Calculated properties

formula  symmetry  system  functional  remark  result  observed
HfTiGe2O8  I-4  -  DFT-PBEsol  -  minimum optical phonon frequency ω_min at the Γ point (imaginary modes negative) 141.2 1/cm; mean κ_lat (T = 300 K) 5.169 W/mK; κL (⊥ c, 300 K) 5.903 W/mK; c-axis component of the lattice thermal conductivity tensor at room temperature 3.701 W/mK; orientation-averaged phonon thermal conductivity at room temperature for isotopically pure material 5.197 W/mK  -
MgPd2Y  Fm-3m  -  DFT (r2SCAN)  without LO-TO splitting  highest optical phonon frequency at Γ 233 1/cm  -
AsCa2Cu2P  P-6m2  -1.6% uniaxial strain along [1-100]  DFT (r2SCAN)  -  density of states within about 0.2 eV of the Fermi energy 0.127 states/eV per atom; strain-induced change in total energy 2.625 meV atom⁻¹; longitudinal stress in uniaxial tension (+) or compression (−) -2.719 GPa  -
C2KPtRb  P3m1  -  DFT-PBEsol  doubtful  ⟨ε∞⟩ 7.699; long-wavelength index of refraction (isotropic average) 2.775  -
BGa4P5  R3m  -  DFT (r2SCAN)  without LO-TO splitting  highest optical phonon frequency at Γ 724 1/cm  -
F6IrNa  R-3m  -  DFT-PBEsol  -  minimum optical phonon frequency ω_min at the Γ point (imaginary modes negative) -61.72 1/cm  -
O6PtSr2Ti  I4/m  -  DFT-PBEsol  -  ΔEf -2.44 eV/atom  -
MgO2ZnZr6  Fm-3m  -  vdW-DF-cx  -  calculated band gap Eg 0.00 eV  -
Al2IrNb  P4/mmm  -  DFT (LDA)  -  C13 153.2 GPa; C33 240.0 GPa; C44 137.0 GPa; Poisson's ratio (Voigt–Reuss–Hill average) 0.286; aggregate compressional wave velocity VP 5.816 km/s; transverse elastic wave velocity in the polycrystal 3.183 km/s  -
CuZn2GaTe4  I-42m  -1.6% biaxial strain in the (100) plane  DFT (r2SCAN)  -  minimum optical phonon frequency ω_min at the Γ point (imaginary modes negative) 57.03 1/cm  -
NbPd2  Immm  at 4 GPa  r2SCAN+SOC  -  density of states within about 0.2 eV of the Fermi energy 0.579 states/eV per atom; ⟨vF⟩ 5.797 10⁵ m/s  -
zinc blende CdSe  -  -2.4% uniaxial strain along [111]  hybrid DFT (HSE06)  -  calculated band gap Eg 1.44 eV  unstrained CdSe (zincblende, F-43m): band gap 1.7 eV (300 K)
AgBa2CuP2  P-6m2  -  HISS  doubtful  calculated lowest direct band-gap energy E_dir 1.321 eV  -
GeSr2  Fm-3m  -  DFT-PBEsol  -  Poisson's ratio (Voigt–Reuss–Hill average) 0.252; aggregate compressional wave velocity VP 3.743 km/s; transverse elastic wave velocity in the polycrystal 2.155 km/s; Debye temperature derived from elastic moduli 215.3 K  -
NiGaSb  R-3m  -  PET-OMat-S (machine-learned potential)  without LO-TO splitting  highest optical phonon frequency at Γ 198 1/cm  -
NaPt2S3  R-3m  -  DFT (r2SCAN)  -  minimum optical phonon frequency ω_min at the Γ point (imaginary modes negative) 63.49 1/cm  -